DFT results

With v2-sregTM, we obtain for NaFeAs2O6 (R3) (remark: not the ground state) a net magnetic moment of 0.5 μB/atom.
With HSE06, we obtain for Pb2FeNbO6 (Fm-3m) (+0.8% uniaxial strain along [110]) (remark: not the ground state) a net magnetic moment of 0.5 μB/atom.
Calculations on Hg3Cu7 (#12) with r2SCAN yield a lattice constant a of 13.99 Å, a lattice constant b of 3.948 Å, a lattice constant c of 5.404 Å, a density of 12.07 g/cm³, a mean distance to the nearest neighbour of 2.612 Å and a β of the conventional cell of 105.1 °.
With SevenNet-0 (machine-learned potential), we obtain for double perovskite Ba2UZnO6 (+4.5% isotropic strain within the (001) plane) a volume of 16 Å³/atom.
With MACE-MPA-0 (machine-learned potential), we obtain for K2Li2SrP2 (R-3m) a bulk modulus of 17 GPa.
With r2SCAN, we obtain for Cu2ScInS4 (#17) a volume of 21 Å³/atom.
With PBEsol, we obtain for ScPt2Cd (P4/mmm) (on the lattice of ScPt2Zn) a mean distance to the nearest neighbour of 2.735 Å and a mean distance from the Cd site to its 10 nearest neighbours of 2.771 Å.
With rVV10, we obtain for UO3 (P6/mmm) a bulk modulus of 195 GPa.
With r2SCAN, we obtain for Pb2CuInO3S (#129) a formation energy of -1.1 eV/atom.
Calculations on Hg2Mg4S3Se3 (#156) with HSE06 yield a calculated smallest direct gap of 1.814 eV and a hole mass (harmonic mean over directions) of 0.443 m_e.
Calculations on Cd7ZnSeTe7 (R3m) with SevenNet-0 (machine-learned potential) yield a formation energy of -0.5 eV/atom.
With PBEsol, we obtain for CsRb2AsO4 (#121) a formation energy of -1.7 eV/atom.